compound  space group  method  mean longitudinal polar phonon [meV]
TaInZn2N4  Pmn2_1, #31  r2SCAN meta-GGA  70
MgS  R3m, #160  r2SCAN meta-GGA  54
Ru2Ge3  Pbcn  r2SCAN meta-GGA  25
SrO2  Pnma, #62  r2SCAN meta-GGA  47
Cu2Sr4O7  P2_1/c, #14  r2SCAN meta-GGA  44
BeCdS2  Pmc2_1, #26  r2SCAN meta-GGA  45
ordered Mg0.5Cd0.5Se  R3m, #160  r2SCAN+rVV10 and r2SCAN  31
ordered AgGa0.5Al0.5Te2  I-4, #82  r2SCAN+rVV10 and r2SCAN  26
PtTe2F  C2/m, #12  r2SCAN+rVV10 and r2SCAN  25
Zn2Ba2O2TeSe  P3m1, #156  r2SCAN meta-GGA  32
4H-PbI2  -  r2SCAN+rVV10 and r2SCAN  13
rhombohedral BiAlO3  R3c  r2SCAN meta-GGA  62